Computed values

Ga2AlPSb2 (11-20) [P3m1, no. 156] (8.4 Å film) was studied in PBE, where its EA equals 3.9 eV. A neutral vacancy on the B sublattice (V_B) (site 1 of 3) in LaBN2 [P-1, no. 2] (24-atom cell, from the pure elements) was studied in RPBE+D3 (remark: doubtful: it includes the strain energy of another functional's geometry), where its energy of formation equals 5.4 eV. A neutral Y antisite on the In site (Y_In) in YInTeSe [R3m, no. 160] (28-atom cell) was studied in PBEsol, where its mean radial displacement of the defect's first coordination shell (positive outward) equals -0.174 Å and its largest displacement of a host atom equals 0.212 Å. Within PBEsol, alpha-LiAlO2 (11-20) (8.5 Å film) is found to have an EA of 2.4 eV. Within RPBE, the (110) surface of YVO4 [I41/amd] (10.1 Å film) is found to have an ionization potential (IP) of 7.4 eV. InGaTe2 [R-3m, no. 166] was studied in RPBE, where its N(E) within ~0.2 eV of EF equals 0.422 states/eV per atom and its average band velocity magnitude at EF equals 9.160 10⁵ m/s. In3Ga5P6AsSb [Cm] was studied in MACE-MPA-0 (machine-learned potential), where its enthalpy of formation equals -0.3 eV atom⁻¹. TaW6 (0 0 1) [C2/m, no. 12] (7.0 Å film) was studied in PBE, where its N(E) within ~0.2 eV of EF equals 0.762 states/eV per atom.